Crystal	Space group	System	Method	Remark	Result
4H-SiC	#186	pair made of substitutional Be on the Si site and substitutional N on the C site, 4H polytype, charge 0, spin 1/2, on the hexagonal site of C and the hexagonal site of Si, about Cs symmetry, nucleus: C with 4 Si at 1.88 to 1.89 Å, 2.98 Å from the atom with the most spin	DD-PBE0 on HSE06 geometries	-	isotropic ¹³C hyperfine coupling a 7.32 MHz; axial ¹³C hyperfine coupling b (A∥ = a + 2b) 4.28 MHz; net spin on the atom (in its Voronoi cell) 0.038 electrons
C	#227	substitutional Au atom, charge -2, spin 1/2, about Cs symmetry, nucleus: C with 4 C at 1.52 to 1.55 Å, 5.36 Å from the atom with the most spin	r²SCAN on HSE06 geometries	in a test radical the isotropic part was over 25% off the all-electron value	isotropic ¹³C hyperfine coupling a 21.3 MHz; axial ¹³C hyperfine coupling b (A∥ = a + 2b) 1.55 MHz